Calculated properties

Q: What does r²SCAN give for BiBa2F (space group Pnma)?
A: The net magnetization is 0.0 μB per atom.

Task: estimate the r2SCAN+rVV10 result for WCl4 (tungsten tetrachloride) (space group C2/m).
Answer: net magnetization 0.0 μB per atom

Task: estimate the HSE06 result for Ga2CoSr2O7 (space group P-421m).
Answer: net magnetization 0.0 μB per atom

Task: estimate the PBE+U result for Mn2LaBaO6 (space group R-3).
Answer: net magnetization 0.4 μB per atom
When Mn2LaBaO6 (A-site ordered perovskite, tetragonal, P4/mmm) is measured, the saturation moment per atom is 0.6 μB (in 5 T field, magnetization).

Task: estimate the r²SCAN result for CrCaAs (space group Pnma).
Answer: net magnetization 0.0 μB per atom

Task: estimate the r²SCAN result for W2LaSi2C (space group P4/mmm).
Answer: net magnetization 0.0 μB per atom

Task: estimate the r²SCAN result for CuLi5S3 (space group Pm).
Answer: net magnetization 0.0 μB per atom

Q: What does r²SCAN give for Pt3Cu2O8 (space group C2/m)?
A: The net magnetization is 0.2 μB per atom.

Q: What does r²SCAN give for CaFe2O4-type Ru2NaO4?
A: The net magnetization is 0.0 μB per atom.

Task: estimate the HSE06 result for chalcopyrite silver gallium selenide (space group I-42d).
Answer: net magnetization 0.0 μB per atom

Task: estimate the r²SCAN result for Er2Rh3Ga (space group R-3m) (remark: 4f moments left out).
Answer: net magnetization 0.0 μB per atom

Task: estimate the r²SCAN result for Mn6LiSb6 (space group P-62m).
Answer: net magnetization 1.8 μB per atom